Calculated properties

## 2H-MoS2 (P63/mmc) with Ru on 4.17% of the Mo sites (7.7×10²⁰ cm⁻³), bulk layered crystal, periodic array of neutral dopants, at the undoped r2SCAN+rVV10 lattice, site symmetry mm2, no spin-orbit coupling
r²SCAN on r²SCAN+rVV10 geometries results
remark: not checked against measurements; another form is close in energy, and other methods may prefer it; the valence band edge is ill-defined
energy of the lowest VBM-derived level in the doped crystal relative to the undoped VBM: -0.108 eV
spectral weight of the lowest sublevel of the split valence band edge: 74 %
doping-induced shift of the second-lowest VBM-derived level: 0.168 eV
spectral weight in the next-to-lowest level arising from valence band edge splitting: 21 %

## a shorted capacitor of wurtzite Al0.86Sc0.14N (0001) between W-ended WN(0001) electrodes, 8 cation planes thick, ordered alloy with zigzag chains of the rarer cation, NiAs-type WN strained to fit the film, abrupt single-domain model, at the interface that the polarization points away from
r²SCAN+rVV10 results
remark: not checked against measurements
areal density of Sc(film)–W(electrode) contacts: 6.6 per nm²
minimum distance between Sc in the film and W in the electrode: 2.90 Å
average Sc–W contact length (Sc in the film, W in the electrode): 3.16 Å

## α-cristobalite SiO2(101) with 4.9 NH2 per nm², etch step (*O)SiF3 + H2O(g) → *OH + SiF3(OH)(g) (H2O breaking the last Si-O back bond; once the site has reacted with 2 HF), A_cell = 1.63 nm²
r²SCAN+rVV10 results
remark: the surface is metastable, as it has a lower form; charges from the smooth valence density
Bader charge QB (reacting Si, TS): 3.28 e
Bader charge QB (reacting H, TS): 0.65 e

## (100) facet of HfF4, ligand transfer F* + SiHCl(CH3)2 → Cl* + SiHF(CH3)2, which hands Cl to a top Hf atom (originally bonded to 6 F), 1.52 nm² slab cell
HSE06-D3(BJ)//r²SCAN+rVV10 results
remark: not checked against measurements
energy of the deepest well located, relative to the separated reactants: -1.30 eV
E(separated products) − E(most strongly bound state found): 1.15 eV

## Si3H8(ads) → SiH3SiHSiH3(ads) + H(ads) on Ni-terminated δ-Ni2Si(100) (axes b < a < c), Si-precovered at 13.4 nm⁻², slab cell with a surface area of 1.05 nm²
rev-vdW-DF2 results
remark: not checked against measurements; the surface itself rearranges
ΔE_rxn (species adsorbed separately): -1.42 eV

## cubic BAs (F-43m), Be on B's site next to C on As's site, in its lowest form at each charge
r²SCAN results
remark: not checked against measurements
ΔV_rel (q = -1, EF = EV): -10.6 Å^3
relaxation volume of the defect with charge -1, electron chemical potential at the CBM: -9.4 Å^3
gradient of formation energy against tensile biaxial strain, (001) plane, charge -1, p-type limit (EF at VBM): 143 meV/%
dE_f/dε for uniaxial stress ∥ [110] (ε > 0 in tension, q = -1, EF = E_VBM, min. over orientations): 63 meV/%
upper limit over orientations of the formation energy vs. tensile strain slope, uniaxial stress along [110], charge -1, Fermi energy at the valence band edge: 77 meV/%

## amorphous In-Ga oxide (In:Ga = 1:5), O atom (bonded to 1 In and 2 Ga at 1.85 to 2.19 Å), defect-free, quenched sample 5
HSE06 on r²SCAN geometries results
remark: such values missed their lab check; a learned potential made the glass
¹⁷O NMR quadrupolar coupling parameter C_Q: 6.04 MHz

## zincblende aluminium arsenide, H_{i} center, total magnetic moment 0 μB for q = +1 and 1 μB for q = 0
HISS results
remark: one charge is never the lowest (negative U)
mass-weighted displacement ΔQ between charge states +1 and 0: 5.00 amu^½ Å
largest atomic displacement between the +1 and 0 charge states: 1.72 Å

## amorphous ternary oxide containing gallium and zinc in a mole ratio of 1 to 2, H atom (of a hydroxyl; nearest O at 0.973 and 2.33 Å; its O has Zn at 1.97 Å (which has 4 O), Zn at 2.07 Å (4 O), Zn at 2.08 Å (4 O)) at interstitial H (charge +1; as a hydroxyl; nearest metals Zn at 2.5 Å, Zn at 2.5 Å, Zn at 2.5 Å, Zn at 2.8 Å and Zn at 2.8 Å)
HSE06 on r²SCAN geometries results
remark: such values missed their lab check, which had only other elements; a learned potential made the glass
C_Q (e²qQ/h) of ²H: 0.281 MHz
electric field gradient asymmetry parameter: 0.01

## the aqueous cleavage of the Si-Si bond of SiF3-SiF3 (a cluster model of silicon) by HF2⁻, 3 further explicit waters, etchant at 1 mol/L, associative path
ωB97M-V/SMD//B3LYP-D4 results
remark: this method missed its lab check
G_rel of the product complex (25 °C, reference: infinitely separated reactants): -201.0 kJ mol⁻¹

## wurtzite Al0.67Sc0.33N co-doped with Hf on 8.33% of cation sites and C on 8.33% of anion sites, no applied stress, one SQS realization with cell contents Al28Sc16Hf4C4N44, uniformly poled (one domain)
HSE results
remark: not checked against measurements
33 component of the piezoelectric stress tensor e: 3.07 C/m²
31 component of the piezoelectric stress tensor e: -0.77 C/m²
15 component of the piezoelectric stress tensor e: -0.17 C/m²
effective piezoelectric stress coefficient e31,f of a clamped film: -3.05 C/m²

## gas-phase formation of BClI2 and HCl from BCl2I and HI by protonolysis
transition-state theory with Eckart tunneling on ωB97M-V//ωB97X-D3(BJ) results
remark: this method missed its lab check on rates
log10 k at 100 °C (high-pressure limit, k in cm³ molecule⁻¹ s⁻¹): -28.3
log10 k at 200 °C (high-pressure limit, k in cm³ molecule⁻¹ s⁻¹): -25.1
log10 k at 300 °C (high-pressure limit, k in cm³ molecule⁻¹ s⁻¹): -23.0
log10 k at 400 °C (high-pressure limit, k in cm³ molecule⁻¹ s⁻¹): -21.4

## gas-phase reaction of RuF5 with (CH3)2NNH2 to form Ru(CH3N(CH3)NH)F4 by proton transfer and HF elimination
ωB97X-D3(BJ) results
entropy change from the separated reactants to the quartet transition state at 298 K and 1 bar: -164.0 J/(mol K)
zero-point part of the activation enthalpy, quartet route, from infinitely separated reactants: -7.8 kJ mol⁻¹

## a CuInP2S6-type monolayer of CuSbP2Se6, in a form with no polar shift, on its own relaxed lattice
r²SCAN+rVV10 results
remark: not checked against measurements
energy relative to the polar phase: 96.91 meV per 10-atom cell

## tantalum(III) nitride (#189), vacancy-mediated Hf diffusion, occupying the Ta lattice site, associated with a missing Ta atom
optB86b-vdW on r²SCAN geometries results
remark: not checked against measurements; may not be converged with the cell's size
solute–vacancy binding energy (positive = attractive): -0.17 eV

## hydroxylated monoclinic HfO2(001), with 7.6 bridging OH per nm², reaction O-H* + (O)2GaMe* → (O)3Ga* + CH4 (later ligand exchange; following O-H* + GaMe3 → O-GaMe2* + CH4 and then O-H* + O-GaMe2* → (O)2GaMe* + CH4; the grafted Ga is bonded to three O of the surface), 1.06 nm² cell
r²SCAN+rVV10 results
TS bond length of the new H-C bond: 1.34 Å
TS bond length of the new Ga-O bond: 1.96 Å
TS bond length of the scissile O-H bond: 1.37 Å
TS bond length of the scissile Ga-C bond: 2.17 Å
transition-state ν_imag (lower bound): 1354 1/cm

## unpassivated germanium (100) in the p(2×2) tilted-dimer structure, F atom (bonded to C; F-C 1.37 Å; one of 4 alike) of intact adsorbed hexafluorobutadiene, at a coverage of 0.78/nm²
r²SCAN on r²SCAN+rVV10 geometries results
Bader atomic charge q(F) in the electronic ground state: -0.67 e
final-state partial charge on F from Bader analysis, including the charge of the core hole: 0.04 e
adsorbate Bader electron gain in the core-hole state (overstates charge transfer): 0.34
peak-to-peak variation of the initial-state fluorine 1s shift among like atoms: 0.40 eV

## vacant O site near the boundary between Al2O3 and In0.5Ga0.5As(110), 0.3 Å into the amorphous Al2O3 from interface 1, the upper (110) face of In0.5Ga0.5As against Al2O3, at a site bonded to 2 Al + 1 Ga, Fermi level at the VBM of In0.5Ga0.5As, against O2 molecules
HISS results
remark: one site in one model; includes a wider rearrangement of the stack; the carrier is trapped on other atoms nearby; not converged with the cell's size; not checked against measurements
defect formation energy E_f for q = +1: 4.05 eV

## O-vacancy center plus extra H in the near-interface region of the HfO2/Ge(001) structure, located 0.4 Å into the amorphous HfO2 film from interface 1, the upper (001) germanium surface
HISS results
remark: one site in one model; shallow levels aren't counted; the passivant doesn't stay bonded at the defect; includes a wider rearrangement of the stack
q(EF = E_VBM), Ge: 3 e
stable charge state with the Fermi level at the conduction band minimum of Ge: 1 e

## BaF2(111), reaction Ba* + 2 F* + CO(g) → Ba vacancy + BaF2(CO)(g) at a top Ba atom (originally bonded to 7 F), 1.48 nm² cell
ωB97M-V//r²SCAN+rVV10 results
remark: not checked against measurements
net reaction energy per atom removed: 5.97 eV

## the reaction CH3CH2OH* → CH3CH2O* + H* on Ru(0001) precovered with 5.9 Cl per nm², 1.02 nm² cell
RPBE//rev-vdW-DF2 results
activation barrier relative to the adsorbed reactant: 1.09 eV
reverse activation energy relative to the separately adsorbed products: 0.67 eV
ETS(covered) − ETS(clean), both relative to the gas phase: 0.08 eV

## dimerized Si(100) (2×1) with a single Br chemisorbed on every dimer atom, one impact of a neutral 50 eV Ar atom, normal incidence, aimed 0.1 Å from the highest Si atom, on a line passing 0.77 Å from an Br 2.1 Å above the top and 0.10 Å from an Si at the top, slab at 0 K, depths below the host's highest atom, negative above it
r²SCAN molecular dynamics results
remark: one trajectory, not a mean
substrate kinetic energy Ek at 24.8 fs: 19.03 eV
substrate kinetic energy Ek at 31.5 fs: 24.90 eV
substrate kinetic energy Ek at 56.5 fs: 39.00 eV
substrate kinetic energy Ek at 83.8 fs: 27.62 eV
substrate kinetic energy Ek at 118.8 fs: 25.07 eV
substrate kinetic energy Ek at 148.8 fs: 17.26 eV

## rutile tin(IV) oxide, (Ga_{Sn}–In_{Sn}) defect complex, charge-state-specific ground-state geometry
HSE results
remark: the pair may not be bound; not checked against measurements
ΔV_rel (q = -2, EF = EV): 1.3 Å^3
relaxation volume of the defect with charge -2, electron chemical potential at the CBM: -16.3 Å^3
gradient of formation energy against tensile biaxial strain, (001) plane, charge -2, p-type limit (EF at VBM): -38 meV/%
strain coefficient of the formation energy for uniaxial stress along [100], tension positive, charge state q = -2, EF = VBM: -8 meV/%

## surface reaction MoOI_ads → MoI_ads + O_ads on tetragonal MoSi2(110) terminated by both Mo and Si atoms
r²SCAN+rVV10//rev-vdW-DF2 results
remark: this method puts whole depositions too far uphill
ΔE_rxn (species adsorbed separately): 0.80 eV

## 8-cation-layer CeO2(110) slab (fluorite, Fm-3m) in vacuum, clean film held at +2% biaxial lattice strain
r²SCAN+rVV10 results
remark: not checked against measurements
cation layer 1–2 spacing (surface layer = 1, avg. of both sides): 1.591 Å
cation layer 2–3 spacing (surface layer = 1, avg. of both sides): 2.048 Å
cation layer 3–4 spacing (surface layer = 1, avg. of both sides): 1.798 Å
cation layer 4–5 spacing (surface layer = 1, avg. of both sides): 1.953 Å

## N at the Σ7 (321)[-111] symmetric tilt grain boundary in fcc Cu, interstitial, 4.18 solute atoms per nm²
r²SCAN + Landauer transport results
remark: this method missed its lab check on pure metals' clean boundaries; may not be converged
solute-induced increase in specific grain boundary resistance: 0.718 fΩ m²
RA: 0.875 fΩ m²
average electron reflection coefficient: 50.0 %
areal Landauer conductance: 0.5716 ×10¹⁵ S/m²

## hafnon (hafnium(IV) silicate), (Ti_{Hf}–Y_{Hf}) defect complex, charge 0, spin 1/2, about C1 symmetry, nucleus: O with 1 Si at 1.67 Å, 1 Ti at 2.18 Å and 1 Y at 2.33 Å, with the most spin
r²SCAN on HSE06 geometries results
e²qQ/h for ¹⁷O: -6.61 MHz
spin density integrated over the atom's Voronoi cell: 0.473 electrons

## wurtzite aluminium nitride (#186), Ca_{Al} center, charge +1, spin 1, about Cs symmetry, nucleus: Al with 4 N at 1.85 to 1.94 Å, 1.94 Å from the atom with the most spin, mean of 2 alike
HSE results
quadrupole coupling constant CQ(²⁷Al): 9.41 MHz
asymmetry parameter η: 0.44
spin density integrated over the atom's Voronoi cell: -0.002 electrons
Ns↑ − Ns↓ in the atom's PAW sphere: -0.003 electrons
site-projected net spin of p character (PAW sphere): -0.005 electrons
Nd↑ − Nd↓ in the atom's PAW sphere: 0.003 electrons

## reaction H2O2* → 2 OH* on Mo(110) precovered with 1.7 PhEt per nm², 1.75 nm² cell, PhEt: ethylbenzene
harmonic transition-state theory on r²SCAN+rVV10//rev-vdW-DF2 results
remark: the same calculation in rev-vdW-DF2 missed its lab check on clean surfaces' barriers; the search may have missed a lower arrangement of the layer; no saddle, as the path falls straight to the products; may be too fast, as any rise to the separated fragments isn't counted; a reactant or product has no intact minimum
lg(k_rev/s⁻¹) at 300 °C, site-normalised, unit coverages: -34.3

## gaseous WH2Cl3, name: trichlorodihydridotungsten
binary-encounter-Bethe (BEB) theory on G0W0 levels//ωB97X-D3(BJ) results
remark: not checked against measurements; a structure keeps a stray imaginary mode
peak total electron-impact ionisation cross-section: 16.3 Å²
E(σ_max) for electron-impact ionization: 68 eV

## amorphous In-Ga-Zn-O (In:Ga:Zn = 2:1:2), In atom (bonded to 5 O at 2.07 to 2.23 Å) (the lower in coupling of 2 such), defect-free, melt-quenched sample 5
HSE06 on r²SCAN geometries results
remark: such values missed their lab check, which had only other elements; a learned potential made the glass
¹¹⁵In NQCC (C_Q): -217 MHz

## amorphous In-Ga-Zn-O (In:Ga:Zn = 1:2:1), O atom (bonded to 1 In and 2 Ga; 2.96 Å from the defect) at an O vacancy (charge +2; the missing O was bonded to 1 In, 1 Ga and 1 Zn; nearest metals Zn at 2.4 Å, Ga at 2.8 Å, In at 2.9 Å, Ga at 3.1 Å and Ga at 3.2 Å)
r²SCAN results
remark: not checked against measurements; a learned potential made the glass; without the cell's charged background, about 0.2 eV higher per unit of positive charge; with the core hole its sign may differ
initial-state O 1s core-level binding energy shift relative to the O average in the defect-free film: 0.92 eV
initial-state contribution to the O 1s binding energy shift, referenced to the same atom with no defect present: 0.35 eV